First-principles data

monoclinic C10H22O2 (P21/c, No. 14) was studied in r2SCAN+rVV10, where its mean Bader basin volume (C) equals 7.8 Å³, its mean Bader basin volume (H) equals 5.9 Å³ and its mean Bader basin volume (O) equals 16.4 Å³.
monoclinic Y6GeBi2Te3 (C2/m, No. 12) was studied in r2SCAN+rVV10, where its mean Bader charge (Y) equals 1.70 e, its mean Bader charge (Ge) equals -2.23 e, its mean Bader charge (Bi) equals -1.76 e and its mean Bader charge (Te) equals -1.48 e.
Within r2SCAN+rVV10 shifted to the HSE06 gap, monoclinic C13H11N7O3 (P2/c, No. 13) is found to have a refractive index at long wavelengths of 1.79, an electronic permittivity of 3.20, a refractive index at 589 nm of 1.85, a birefringence at long wavelengths of 0.522, a birefringence at 589 nm of 0.604 and a Abbe number of 15.
PdIn2 (Fm-3m) was studied in r2SCAN, where its mean Bader basin volume (Pd) equals 22.1 Å³ and its mean Bader basin volume (In) equals 21.6 Å³.
Within r2SCAN, orthorhombic CsMgAlH6 (Imma, No. 74) is found to have a r2SCAN gap without the coupling of 4.14 eV.
orthorhombic In3GaO6 (Cmc21, No. 36) was studied in r2SCAN with spin–orbit coupling, where its valence spin splitting equals 0.00 meV and its conduction spin splitting equals 0.00 meV.
Within r2SCAN+U, orthorhombic BaLa2CoO5 (Immm, No. 71) is found to have a mean Bader charge (Ba) of 1.57 e, a mean Bader charge (La) of 2.05 e, a mean Bader charge (Co) of 1.31 e and a mean Bader charge (O) of -1.39 e.
tetragonal Y2MgIr4Ga3 (P-4m2, No. 115) was studied in r2SCAN, where its interband ε2 (0.5 eV) equals 50, its interband ε2 (0.75 eV) equals 36, its interband ε2 (1 eV) equals 26, its interband ε2 (1.25 eV) equals 23, its interband ε2 (1.5 eV) equals 23 and its interband ε2 (2 eV) equals 22.